Crystal & System & Method & Remark & Common logarithm of the fraction of sites occupied by the intact molecule at equilibrium at 250 °C, disregarding reactions \\
\hline
amorphous HfO₂ surface with an OH density of 6.7 nm⁻² & tetrakis(dimethylamido)hafnium adsorbed on a full inhibitor layer of 1,2-ethanedithiol (bound by ethanedithiol + OH* → C2H5S2* + H2O; 3.3 per nm²), 10 Pa gas pressure, 1.19 nm² cell & transition-state theory on ωB97M-V//r2SCAN+rVV10 & not checked against measurements; one patch of a glass that a learned potential made; with estimated vibrations & -7.3 \\